Compound & Functional & Remark & Result \\
\hline
CH4 adsorbed on Cu(111) & rev-vdW-DF2 & - & zero-point energy change on adsorption 0.02 eV; net Bader charge on the adsorbate -0.02 e; work function change on adsorption (one adsorbate per 0.9 nm²) -0.09 eV; highest harmonic wavenumber of the adsorbate 3051 cm-1 \\
IrF5 adsorbed on Ir(111) & rev-vdW-DF2 & - & zero-point energy change on adsorption 0 eV; net Bader charge on the adsorbate -1.15 e; work function change on adsorption (one adsorbate per 1.03 nm²) 1.16 eV; highest harmonic wavenumber of the adsorbate 588 cm-1 \\
cyclo[C(CH$_2$CH$_3$)CH$_2$CH$_2$CH$_2$CH$_2$CH] surface species on molybdenum (111) & rev-vdW-DF2 & - & zero-point energy change on adsorption -0.11 eV; net Bader charge on the adsorbate -0.77 e; work function change on adsorption (one adsorbate per 1.2 nm²) -0.85 eV; highest harmonic wavenumber of the adsorbate 3005 cm-1 \\
Zn(C2H5)2 adsorbed on Ni(111) & rev-vdW-DF2 & some starts fell apart, so it may be short-lived & zero-point energy change on adsorption -0.07 eV; net Bader charge on the adsorbate 0.01 e; work function change on adsorption (one adsorbate per 0.85 nm²) -0.93 eV; highest harmonic wavenumber of the adsorbate 2979 cm-1 \\
CH3F adsorbed on Al-terminated Al3Ti(110) & rev-vdW-DF2 & - & zero-point energy change on adsorption 0.02 eV; net Bader charge on the adsorbate -0.09 e; work function change on adsorption (one adsorbate per 1.4 nm²) -0.44 eV; highest harmonic wavenumber of the adsorbate 3073 cm-1 \\
MoOI$_4$ adsorbed on the Si-terminated Mo$_5$Si$_3$(110) surface & rev-vdW-DF2 & some starts fell apart, so it may be short-lived & zero-point energy change on adsorption 0.03 eV; net Bader charge on the adsorbate -1.50 e; work function change on adsorption (one adsorbate per 1.01 nm²) 0.39 eV; highest harmonic wavenumber of the adsorbate 675 cm-1 \\
CH3Cl adsorbed on Si/Ti-terminated C54-TiSi2(131) (axes a < b < c) & rev-vdW-DF2 & - & zero-point energy change on adsorption 0.03 eV; net Bader charge on the adsorbate -0.03 e; work function change on adsorption (one adsorbate per 1.11 nm²) -0.58 eV; highest harmonic wavenumber of the adsorbate 3090 cm-1 \\
RhCl(CO)$_2$ adsorbed on the Rh(111) surface & rev-vdW-DF2 & - & zero-point energy change on adsorption -0.01 eV; net Bader charge on the adsorbate -0.54 e; work function change on adsorption (one adsorbate per 1.01 nm²) 0.19 eV; highest harmonic wavenumber of the adsorbate 1821 cm-1 \\